transition-state theory on RPBE//r2SCAN+rVV10 predicts that the reaction O-GaMe2* + tBuOH → O-GaMe(OtBu)* + CH4 (co-reactant's ligand exchange; following O-H* + GaMe3 → O-GaMe2* + CH4; the grafted Ga is bonded to one O and one OH of the surface) on α-cristobalite SiO2(101) with 4.9 single silanols per nm² (1.63 nm² cell) (remark: r2SCAN+rVV10 missed its lab check on barriers) has a decadic logarithm of the unimolecular rate constant (s⁻¹) for reaction of the adsorbed complex at 100 °C of -1.5, a decadic logarithm of the unimolecular rate constant (s⁻¹) for reaction of the adsorbed complex at 200 °C of 1.5, a decadic logarithm of the unimolecular rate constant (s⁻¹) for reaction of the adsorbed complex at 300 °C of 3.4 and a decadic logarithm of the unimolecular rate constant (s⁻¹) for reaction of the adsorbed complex at 400 °C of 4.8.